Simulation summary

compound; space group; system; theory; remark; result
clean tungsten (110) surface; -; "reaction Mo(CO)6 → Mo(CO)5* + CO* at a full inhibitor layer of butyltrihydroxysilane (bound by Si(nBu)(OH)3 → SiC4H11O3* + ½ H2; 5.4 per nm²), lateral cell area 1.48 nm², under 10 Pa of gas"; transition-state theory on r2SCAN+rVV10; "not checked against measurements; a structure isn't fully relaxed; from a constrained structure, not a true saddle; the inhibitors move aside, over an unknown barrier; with estimated vibrations"; "lg(A/s⁻¹) for the forward reaction of the adsorbed reactant, T = 250 °C 10.0; lg(k/s⁻¹) for the reaction starting from the adsorbed state, 250 °C -66.5"
α-quartz SiO2; P3221; As on Si's site next to a vacancy of O, charge -1, atom: Si with 3 O at 1.65 to 1.68 Å and 1 As at 2.60 Å, 1.6 Å from the defect; r2SCAN ΔSCF; "such values missed their lab check; the frozen core may make Si's shifts 10 to 20% too large"; "Si 2p core-level shift relative to the perfect crystal -2.74 eV; Si 2p initial-state CLS vs. defect-free bulk -1.85 eV; core-hole screening component of the silicon 2p XPS chemical shift vs. the defect-free crystal -0.89 eV"
wurtzite GaN; -; P_Ga center, charge +2, C3v symmetry, local vibrational mode: the 3rd highest of 5, mainly a stretch of N-P; DFT (r2SCAN); may lie within the host's longitudinal optical band; "harmonic frequency ω 783 cm^-1; ν̃_harm (¹⁴N → ¹⁵N at an N 1.70 Å from the defect P) 769 cm^-1"
Hf(OtBu)4 adsorbed on bare Mo(110); -; coverage 0.65 per nm², intact; vdW-DF2; the same calculation in r2SCAN+rVV10 missed its lab check; adsorption energy, defined as E(adsorbate/surface) − E(surface) − E(free adsorbate) -1.32 eV
ZB AlN containing 4.17% indium (cation basis); -; stress-free, Al46In2N48 SQS supercell, one configuration; r2SCAN+rVV10; -; "average Bader charge of Al 2.49 e; average Bader charge of In 1.51 e; average Bader charge of N -2.45 e"
amorphous Si3N4 with 4.3 NH2 and 4.3 NH per nm²; -; "reaction N-[C6H12BO2]* + MoCl5 → N-MoCl4* + [C6H12BO2]Cl at a full inhibitor layer of pinacolborane (bound by HBpin + H* → BC6H12O2* + H2; 1.7 per nm²), less one molecule per cell,, 1.16 nm² cell, gas at 10 Pa"; transition-state theory on r2SCAN+rVV10; "not checked against measurements; its edge-sharing tetrahedra may be unusually reactive; one patch of a glass that a learned potential made; the slab has a lower form; with estimated vibrations"; "log10 of the site-normalised net rate (s⁻¹) at 250 °C, parallel reactions not considered -19.8; log10 of the site-normalised net rate (s⁻¹) at 400 °C, parallel reactions not considered -15.9; log10 of the site-normalised net rate (s⁻¹) at 550 °C, parallel reactions not considered -13.5"
fluorosilicate glass (SiOF) with 7% F (modelled as Si36F8O68); -; one Cl2 molecule; r2SCAN on r2SCAN+rVV10 geometries; "not checked against measurements; the glass is a bond-switching model"; "overall permeation barrier along the optimal minimum-energy path (MEP) through the glass, referenced to the isolated gas species (5-cell median) 1.38 eV; median of E_TS − E_min for diffusion over 5 cells (TS: highest point of the easiest path through the glass, min: lowest-energy site) 1.43 eV"
LaNi2Si; R-3m; r2SCAN-optimized geometry; r2SCAN+SOC; -; "Sharvin conductance per unit area through the (0001) plane 0.367 ×10¹⁵ S/m²; Sharvin conductance per unit area through the (10-10) plane 0.734 ×10¹⁵ S/m²; Sharvin conductance per unit area through the (11-20) plane 0.717 ×10¹⁵ S/m²; Sharvin conductance per unit area through the (10-11) plane 0.732 ×10¹⁵ S/m²"
OH/H-terminated Ge(100)-(2×1) (one of each per dimer, all OH on the same side of the dimer row); -; band of the Ge-O stretch of OH bonded to Ge (3 modes per cell) at the reacting site before the step O-H* + SiMe3(NMe2) → O-SiMe3* + HNMe2, cell area 1.3 nm²; r2SCAN+rVV10; -; "mean length of the bonds involved in the stretch 1.805 Å; longitudinal Cartesian force constant between the bonded atoms 18.7 eV/Å²"
a-InGaZnO4; -; "In atom (bonded to 5 O; to 6 O without the defect; 3.70 Å from the defect) at interstitial H (charge -1; as a hydroxyl; nearest metals Ga at 2.2 Å, Zn at 2.3 Å, Ga at 2.7 Å, Ga at 2.7 Å and In at 3.0 Å)"; HSE06 on r2SCAN geometries; "such values missed their lab check, which had only other elements; a learned potential made the glass; metals trap two of the electrons, and in HSE06 such forms are almost never as stable as charge +1"; ¹¹⁵In NMR quadrupolar coupling parameter C_Q 280 MHz
C-type Y2O3; -; Si_Y center, charge-state-specific ground-state geometry; DFT (r2SCAN); not checked against measurements; "P_min (q = -1, E_F at VBM), lowest principal value of the elastic dipole tensor P_ij (P > 0 for expansion) -7.4 eV; intermediate principal value of the elastic dipole tensor (positive = expansive) for charge state -1, Fermi level at the VBM -4.1 eV; largest eigenvalue of the defect force-dipole tensor at charge -1, with the Fermi level at the valence band edge (positive when the defect expands the lattice) 9.7 eV"
amorphous In-Ga-Zn oxide (In:Ga:Zn = 2:2:1); -; mean spectrum of 8 random O atoms, defect-free, quenched sample 4, 1 eV broadening, energy scale calibrated to ZnO's measured peak; LAK with a full core hole on r2SCAN geometries; "such values missed their lab check; a learned potential made the glass"; "O K-edge onset energy (σ = 0.25 Mb) 531.69 eV; spectral centroid E_c of the oxygen K-edge absorption in the range 528 to 548 eV 538.54 eV; oxygen K-shell absorption peak energy E_p (only peak) 534.4 eV"
NH3 adsorbate on a clean TiO2(001) substrate (anatase phase); -; associative (non-dissociative) adsorption at 0.78 nm⁻²; r2SCAN+rVV10; "the real surface's reconstruction is left out; a bond of the surface opens"; "shortest bond length between an N atom of the adsorbate and an Ti atom of the surface 2.12 Å; shortest hydrogen bond donated by the adsorbate's N-H group, H···O distance 1.55 Å; largest-magnitude change in N-H bond length on adsorption (signed) 0.050 Å"
bare Cu(111); -; reaction EtSH → SH* + C2H5* (EtSH = ethanethiol), 0.88 nm² cell, gas at 10 Pa; transition-state theory on optB88-vdW//r2SCAN+rVV10; "r2SCAN+rVV10 missed its lab check on sticking probabilities; with estimated vibrations"; lg(k/s⁻¹) for the reaction starting from the adsorbed state, 250 °C 2.9
NiSi(100) surface; Pnma; outer planes as cut: Si/Si/Ni/Ni at depths of 0.0/0.7/1.6/1.7 Å, axes: 5.2 × 3.4 × 5.6 Å; r2SCAN+rVV10//rev-vdW-DF2; not checked against measurements; surface energy σ (at mid-range chemical potentials) 2.7 J/m²
an isolated pair of neutral Te and La atoms; -; lowest electronic state found, classical scattering by the repulsive part of the potential, by centre-of-mass energy; scalar-relativistic r2SCAN; not checked against measurements; "transport cross section at 100 eV 6.41 Å²; transport cross section at 300 eV 3.95 Å²; transport cross section at 1000 eV 2.16 Å²; transport cross section at 3000 eV 1.14 Å²"